## thermal ALD of RhSi on Si-terminated MnP-type RhSi(011) (b < a < c) using Rh(CH2CHCH2)(CO)2 followed by SiH2Cl2, doses: 10 Pa for 2 s then 100 Pa for 10 s, with 5 s purges
a mean-field microkinetic model on RPBE//rev-vdW-DF2 (worse than guessing on published processes) results
remark: this model missed its lab check; growth from the precursor alone may be false; the model has no sink for the precursor's carbon, so any that stays limits growth; some by-products' volatility is assumed; no growth of RhSi, with solid C favoured; that may be false, as this functional puts deposition too far uphill; not yet steady
net Rh growth per cycle (100 °C): 0.00 atoms/nm²
net Si growth per cycle (100 °C): 0.00 atoms/nm²

## cleavage by H3PO4 in water of the Si–N bond of a corner Si(NH2)-NH unit in the silicon nitride cage cluster Si4(NH)6 with its remaining corners capped by H, 3 additional explicit water molecules, 1 M etchant, direct pathway without adduct formation
r2SCAN-D4/SMD//B3LYP-D4 results
remark: this method missed its lab check
Gibbs energy of the reactant complex relative to the separated reactants (25 °C): -16.7 kJ/mol
Gibbs energy of the transition state relative to the separated reactants (Si-O forms and Si-N breaks, 25 °C): 5.2 kJ/mol
Gibbs energy of the product complex relative to the separated reactants (25 °C): -152.7 kJ/mol